Computed values

Q: What does r2SCAN+rVV10 give for NaGd3As2S2 (R-3m)?
A: The V/N is 24.1 Å³ per atom.

Q: What does r²SCAN give for MnFe3CoB5 (P21/m)?
A: The maximum local magnetic moment is 2.15 Bohr magnetons, the μ_0M_s is 0.00 T, the unsigned degree of spin polarisation at E_F is 0.0 % and the FM stabilisation energy against the most favourable competing order is -7 meV per magnetic atom.